| crystal | case | functional | remark | W 4f7/2 XPS peak position on a Fermi-referenced binding-energy scale calibrated with one measured line [eV] | W 4f7/2 binding energy shift relative to the substrate peak [eV] |
|---|---|---|---|---|---|
| bare W(110) surface | surface W atom (bonded to H and 10 W, and to C of the adsorbate; level with the adsorbate-free surface's top heavy atom; one of 3 alike) beside reacted GaMe3 (split into CH3Ga (on W) and 2 × CH3 (on W)), coverage = 0.88/nm2 | PBEsol ΔSCF on r²SCAN+rVV10 geometries | its lab check passed, but had no case like this; other products may be lower | 31.26 | -0.13 |